* tribarium diphosphide [I-42d]: the study of doping limits (r2SCAN+rVV10, against HSE06's band edges) n-type doping limit (E<sub>CBM</sub> − E<sub>F</sub>) -0.30 eV
* Mn-Cu compound MnCu<sub>8</sub> [I4/mmm]: DFT-r2SCAN elongation of the Wulff shape 1, Wulff shape flatness 1.014, area-averaged γ of the equilibrium crystal shape (ECS) 1.60 J/m^2, formation energy at a particle size of 5 nm 0.152 eV atom⁻¹, ECS sphericity 0.94
* Ag8Cd3Ge4TaTe12Se4 [Cm]: r2SCAN+rVV10 atomic volume 30.4 Å³/atom
* rutile-type ruthenium oxide: DFT-PBEsol K<sub>0</sub> 284 GPa [measured: bulk modulus 270 GPa]
* L21 MgNi<sub>2</sub>Sb: DFT-r2SCAN density ρ 7.67 g/cm3, formation energy with respect to competing phases 130 meV atom⁻¹, energy of cohesion 3.58 eV atom⁻¹, D(E<sub>F</sub>) 0.39 per eV per atom
* hexagonal close-packed titanium: r2SCAN, for its lowest face surface energy 2.03 J/m^2, work function 3.22 eV [measured: work function 4.1 eV (polycrystal, preferred literature value)]
* PbGe<sub>2</sub>As<sub>3</sub> [C2/m]: optB86b-vdW formation energy from the elements 0.08 eV atom⁻¹
* N-melilite (Y<sub>2</sub>Si<sub>3</sub>O<sub>3</sub>N<sub>4</sub>): DD-RSH-CAM with spin-orbit coupling offset of the lowest direct gap above the band gap calculated with DD-RSH-CAM 0.74 eV
* Fe53Ni [R32]: DFT-r2SCAN shear modulus G 53 GPa, modulus of elasticity in tension 144 GPa
* ilmenite-type zinc metagermanate, neutral Zn-site vacancy, at the Zn-rich extreme: DFT-r2SCAN formation energy E<sub>f</sub> 6.82 eV
* rhombohedral C3S: r2SCAN+rVV10 shear modulus G 55 GPa, modulus of elasticity in tension 142 GPa [measured: Ca3SiO5 (phase not stated): Young's modulus 135 GPa]
* NiSi<sub>26</sub>C<sub>27</sub> [F-43m]: DFT-r2SCAN formation energy from the elements -0.22 eV atom⁻¹
* Zn(SH)Br [P6<sub>3</sub>mc]: r2SCAN+rVV10 atomic volume 18.5 Å³/atom
* zirconium iridium silicide (ZrIrSi) [Pnma]: DFT-r2SCAN formation energy from the elements -1.20 eV atom⁻¹
* Ag2CO3 [P21/m]: DFT-r2SCAN K<sub>0</sub> 65 GPa
* Zr-Zn compound Zr<sub>3</sub>Zn [I4/mmm], (101) surface: DFT-r2SCAN workfunction 3.84 eV